Task: estimate the DFT (PBEsol) result for zirconium titanium selenide (ZrTiSe4) (P-4m2) (at p = 3 GPa).
Answer: change in volume -3.201 %

Q: What does DFT (PBEsol) give for magnesium cadmium oxide (MgCd2O3) (P-3m1) (under biaxial strain of +2% in the (0001) plane, other dimensions fixed)?
A: The energy relative to the unstrained cell is 8.748 meV/atom and the mean in-plane stress, positive in tension is 5.920 GPa.

Q: What does DFT (PBE) give for lithium thallium bismuth selenide (LiTl2Bi3Se6) (C2/m)?
A: The electron effective mass is 0.17 m_e.

Q: What does DFT (PBEsol) give for CdZnGeO4 (Imma) (under biaxial strain of +1.5% in the (010) plane)?
A: The electron effective mass is 0.19 m_e.

Q: What does PW91 give for hafnium zirconium nitride (HfZr5N6) (P-6m2) (remark: doubtful: it includes the strain energy of another functional's geometry)?
A: The formation energy is -1.8 eV/atom.

Task: estimate the PBE+U result for K4Cr2O5 (C2/c).
Answer: largest spin moment on one atom 2.790 μB

Task: estimate the DFT-LDA result for Mo2SSe3 (P3m1).
Answer: electron effective mass 0.53 m_e

Q: What does vdW-DF give for niobium nickel tin silicide (Nb8Ni2SnSi) (P422) (under biaxial strain of +2.25% in the (110) plane)?
A: The density of states within about 0.4 eV of the Fermi level is 0.953 states/eV per atom.